First-principles data

Crystal, Space group, Case, Method, Remark, Result
adlayer of MoCp on Mo/Si-terminated tetragonal MoSi2(110), -, 1.25 nm² surface supercell, rev-vdW-DF2, the surface itself rearranges, eΦ at an adsorbate coverage of 3.2 per nm² 3.66 eV; mean Bader charge per adsorbate at 3.2 per nm² 0.02 e
pseudomorphic Cu on Au(100), -, 2 monolayers, r2SCAN+rVV10, -, "workfunction 4.50 eV; minimum first-layer–substrate Au distance 2.67 Å; Bader charge per atom in the first layer 0.16 e; abs(m_s) per atom in the topmost layer, Hirshfeld partitioning 0.00 μB; d-band centre of the outermost atomic layer, referenced to the Fermi energy -2.21 eV"
one Hf atom on a free-standing 1H-TaS2 sheet with an isolated Ta vacancy, -, "as-landed position, N_sheet = 47 with PBC", rev-vdW-DF2, -, work function on the side with the atom 5.06 eV
coherent epitaxial Nb layer on clean TiC(100), -, 2 ML coverage, r2SCAN+rVV10, -, "workfunction 4.13 eV; minimum first-layer–substrate C distance 2.19 Å; Bader charge per atom in the first layer 0.41 e; abs(m_s) per atom in the topmost layer, Hirshfeld partitioning 0.00 μB; d-band centre of the outermost atomic layer, referenced to the Fermi energy 0.77 eV"
ruthenium aluminide, "Pm-3m, no. 221", "unsupported (100) film with a thickness of 0.75 nm, made, 5 atomic planes, Al termination on each side, ordered H adsorption on the top surface at 5.6 atoms nm⁻²", PBEsol on rescaled r2SCAN geometries, this method missed its lab check on elements' work functions, "electron work function W, mean of the top and bottom sides 4.26 eV"
an adlayer of PF3 on Ni/Si-terminated NiSi(111), -, 1.16 nm² cell, rev-vdW-DF2, "the surface itself rearranges; at best metastable in rev-vdW-DF2; a forced packing, past saturation", eΦ at an adsorbate coverage of 6.0 per nm² 5.48 eV; mean Bader charge per adsorbate at 6.0 per nm² -0.17 e
an adlayer of CH3O on Al-terminated Al3Ta(110), -, 1.4 nm² cell, rev-vdW-DF2, -, eΦ at an adsorbate coverage of 5.7 per nm² 2.88 eV; mean Bader charge per adsorbate at 5.7 per nm² -0.96 e; eΦ at an adsorbate coverage of 7.2 per nm² 2.76 eV; mean Bader charge per adsorbate at 7.2 per nm² -0.96 e; eΦ at an adsorbate coverage of 8.6 per nm² 2.62 eV; mean Bader charge per adsorbate at 8.6 per nm² -0.95 e
rhodium aluminide, "Pm-3m, no. 221", "unsupported (110) film with a thickness of 1.05 nm, made, 5 layers of atoms, upper face decorated with ordered nitrogen adatoms at an areal density of 8 nm⁻²", r²SCAN, "this method missed its lab check on elements' work functions; magnetic here, unlike the bulk, perhaps spuriously; the adsorbed layer is unstable against desorbing as molecules", "electron work function W, mean of the top and bottom sides 5.47 eV"
an adlayer of CH3 on Co/Si-terminated CoSi(100), -, 1.17 nm² cell, rev-vdW-DF2, the surface itself rearranges, eΦ at an adsorbate coverage of 11.1 per nm² 4.39 eV; mean Bader charge per adsorbate at 11.1 per nm² -0.47 e; eΦ at an adsorbate coverage of 11.9 per nm² 4.41 eV; mean Bader charge per adsorbate at 11.9 per nm² -0.48 e
tungsten disilicide, "I4/mmm, no. 139", "unsupported (110) film with a thickness of 0.68 nm, made, 3 layers of atoms, upper face decorated with ordered hydrogen adatoms at an areal density of 5.6 nm⁻²", PBEsol on rescaled r2SCAN geometries, this method missed its lab check on elements' work functions, "electron work function W, mean of the top and bottom sides 4.82 eV"
"pseudomorphic Al on TiN(111), θ_O = 1 ML on the sites of the next N plane", -, 3 ML coverage, r2SCAN+rVV10, an idealized termination, "workfunction 4.42 eV; minimum first-layer–substrate O distance 1.84 Å; Bader charge per atom in the first layer 0.47 e; abs(m_s) per atom in the topmost layer, Hirshfeld partitioning 0.00 μB"
coherent epitaxial Ni layer on clean TiN(100), -, 2 ML coverage, r2SCAN+rVV10, -, "workfunction 4.45 eV; minimum first-layer–substrate N distance 1.89 Å; Bader charge per atom in the first layer -0.07 e; abs(m_s) per atom in the topmost layer, Hirshfeld partitioning 0.98 μB; d-band centre of the outermost atomic layer, referenced to the Fermi energy -1.76 eV"
niobium arsenide, "I41md, no. 109", "unsupported (001) film with a thickness of 1.77 nm, made, thickness: 12 atomic layers, termination: asymmetric (Nb on top), adsorbate: F (ordered, top side only), coverage: 8.3 atoms/nm²", RPBE on rescaled r2SCAN geometries, this method missed its lab check on elements' work functions, "electron work function W, mean of the top and bottom sides 5.27 eV"
Cu, Fm-3m, "free-standing 1.43 nm thick (100) film, 8 atomic layers", PBEsol on rescaled r2SCAN geometries, this method missed its lab check on elements' work functions, WF 4.64 eV
an adlayer of OH on Si-terminated C54-TiSi2(111), -, 1.36 nm² cell, rev-vdW-DF2, -, eΦ at an adsorbate coverage of 0.7 per nm² 4.51 eV; mean Bader charge per adsorbate at 0.7 per nm² -0.82 e
molybdenum, "Im-3m, no. 229", "unsupported (100) film with a thickness of 0.63 nm, made, 4 layers of atoms, upper face decorated with ordered fluorine adatoms at an areal density of 10.1 nm⁻²", r²SCAN, this method missed its lab check on elements' work functions, "electron work function W, mean of the top and bottom sides 4.63 eV"
an adlayer of dmap on Al-terminated θ-CuAl2(001), -, "1.46 nm² cell, dmap: 1-dimethylamino-2-propoxide", rev-vdW-DF2, -, eΦ at an adsorbate coverage of 2.7 per nm² 2.00 eV; mean Bader charge per adsorbate at 2.7 per nm² -1.04 e; eΦ at an adsorbate coverage of 3.4 per nm² 2.32 eV; mean Bader charge per adsorbate at 3.4 per nm² -0.99 e; eΦ at an adsorbate coverage of 4.1 per nm² 2.31 eV; mean Bader charge per adsorbate at 4.1 per nm² -0.97 e
"bare Ir(111) following fluorine adsorption, 5.2 × 10¹⁴ cm⁻² F added", -, surface unit cell of 0.76 nm², rev-vdW-DF2//r2SCAN+rVV10, r2SCAN+rVV10 missed its lab check on level shifts, work function (WF) 7.15 eV; Δφ vs. the unmodified surface 1.38 eV
ruthenium (10-11) surface with adsorbed NO, -, 0.93 nm² surface supercell, rev-vdW-DF2, "a forced packing, past saturation", eΦ at an adsorbate coverage of 16.2 per nm² 6.28 eV; mean Bader charge per adsorbate at 16.2 per nm² -0.38 e
cobalt, "P63/mmc, no. 194", "unsupported (10-10) film with a thickness of 0.64 nm, made, 6 atomic layers, Co termination top and bottom, bulk-truncated d_12 = 0.71 Å", GGA-PBEsol, this method missed its lab check on elements' work functions, WF 4.84 eV
Al grown pseudomorphically on Re(0001), -, 3 ML coverage, r2SCAN+rVV10, -, "workfunction 3.91 eV; minimum first-layer–substrate Re distance 2.69 Å; abs(m_s) per atom in the topmost layer, Hirshfeld partitioning 0.00 μB"
single Pb atom on free-standing graphene with a six-atom vacancy (one ring removed) whose 6 edge atoms are substituted by O, -, "as-landed position, N_sheet = 66 with PBC", r2SCAN+rVV10, -, work function on the side with the atom 3.25 eV
"bare Al(100) following fluorine adsorption, 9.4 × 10¹⁴ cm⁻² F added", -, surface unit cell of 1.27 nm², rev-vdW-DF2//r2SCAN+rVV10, "a rebuilt layer, which a real surface needn't reach; r2SCAN+rVV10 missed its lab check on level shifts", work function (WF) 5.67 eV; Δφ vs. the unmodified surface 1.23 eV
titanium aluminide, "P4/mmm, no. 123", "unsupported (001) film with a thickness of 3.05 nm, made, 15 atomic monolayers, Al termination top and bottom, 4-atom cell indexing", r²SCAN, this method missed its lab check on elements' work functions, WF 4.04 eV
"one Pd atom on free-standing monolayer 1T-TiS2 with two S vacancies, one in each face and as close as they can be", -, "where it lands, in a periodic sheet of 46 atoms", r2SCAN+rVV10, -, work function on the side with the atom 5.54 eV
Ru grown pseudomorphically on Ir(110), -, overlayer coverage Θ = 1 monolayer, r2SCAN+rVV10, -, "workfunction 4.42 eV; minimum first-layer–substrate Ir distance 2.57 Å; Bader charge per atom in the first layer 0.21 e; abs(m_s) per atom in the topmost layer, Hirshfeld partitioning 0.77 μB; d-band centre of the outermost atomic layer, referenced to the Fermi energy -1.61 eV"
N(CH3)2-covered Si-terminated NiSi2(111), -, 1.15 nm² surface supercell, rev-vdW-DF2, "the surface itself rearranges; a forced packing, past saturation", eΦ at an adsorbate coverage of 6.9 per nm² 3.32 eV; mean Bader charge per adsorbate at 6.9 per nm² -0.74 e
Fe grown pseudomorphically on Rh(100), -, 3 ML coverage, r2SCAN+rVV10, -, "workfunction 4.22 eV; minimum first-layer–substrate Rh distance 2.57 Å; Bader charge per atom in the first layer 0.30 e; abs(m_s) per atom in the topmost layer, Hirshfeld partitioning 3.18 μB; d-band centre of the outermost atomic layer, referenced to the Fermi energy -1.58 eV"
single In atom on free-standing graphene with a double vacancy in its 555-777 reconstruction, -, "as-landed position, N_sheet = 70 with PBC", r2SCAN+rVV10, -, work function on the side with the atom 4.28 eV
pseudomorphic Ag on Mg(0001), -, 1 monolayer, r2SCAN+rVV10, -, "workfunction 4.24 eV; minimum first-layer–substrate Mg distance 2.80 Å; abs(m_s) per atom in the topmost layer, Hirshfeld partitioning 0.00 μB; d-band centre of the outermost atomic layer, referenced to the Fermi energy -4.58 eV"
rhodium metal, "Fm-3m, no. 225", "unsupported (100) film with a thickness of 0.76 nm, made, 4 layers of atoms, upper face decorated with ordered chlorine adatoms at an areal density of 6.9 nm⁻²", RPBE on rescaled r2SCAN geometries, this method missed its lab check on elements' work functions, "electron work function W, mean of the top and bottom sides 5.21 eV"
cobalt aluminide, "Pm-3m, no. 221", "unsupported (111) film with a thickness of 0.73 nm, made, atomic layers: 9, termination: Al on both faces", GGA-PBEsol, this method missed its lab check on elements' work functions, WF 4.59 eV